DFT results

crystal	case	theory	remark	stable charge across the gap of Ge [e]
O_i close to the Ge(001)–HfO2 boundary	5.9 Å into the amorphous HfO2 from interface 1, the upper (001) face of Ge against HfO2, bonded to 3 Hf + 1 O at charge 0, bonded to 3 Hf at charge -2	TASK	one site in one model; shallow levels aren't counted; includes a wider rearrangement of the stack; the defect moves or rebonds away from this site; its depth differs with its charge	-2
H_i close to the Ge(001)–SiO2 boundary	d = 5.6 Å from interface 2 into a-SiO2, bonding: 1 O (q = +1), 1 Si (q = -1)	r2SCAN meta-GGA	one site in one model; shallow levels aren't counted; its depth differs with its charge	1
Sb-substituted Ge dangling-bond site (two Ge and one O back-bonds) near the GeO2/Ge(001) interface	z = 0.8 Å into Ge, with z = 0 at interface 1	r2SCAN meta-GGA	one site in one model; shallow levels aren't counted	0.00